DFT results

In the lab, BaSnS2 (P21/c) shows a density of 4.65 g/cm³ (monoclinic, calculated from X-ray cell).
Q: What does r²SCAN+rVV10 give for BaSnS2 (P21/c)?
A: The calculated density is 4.62 g/cm³, the energy relative to competing phases is -15 meV per atom and the atomisation energy per atom is 4.49 eV per atom.

Q: What does r²SCAN+rVV10 give for HgZnTe2 (I-42d)?
A: The largest principal value of the r2SCAN BTE lattice thermal conductivity tensor at 300 K is 1.12 W/(m·K).

Q: What does r²SCAN+U give for Fe2V4O13 (P21/c)?
A: The formation energy per atom is -2.17 eV per atom.

Task: estimate the r²SCAN+rVV10 result for Hf4PdC3 (P63/mmc).
Answer: modulus of rigidity 113 GPa and Young's modulus 287 GPa